Simulation summary

Formula; Space group; Case; Method; Remark; Result
URh2Ge2; P4/nmm, tetragonal; (100) surface plane, film thickness 4.1 Å; DFT (r2SCAN); not the ground state; "DOS near E_F (about ±0.2 eV) 0.608 states/eV per atom; spin polarization near E_F 36.62 %; max. atomic spin moment m_s 2.173 Bohr magnetons"
SrMg2AuGa; I4mm; (100) surface, 8.9 Å film; hybrid DFT (HSE06); -; work function 3.36 eV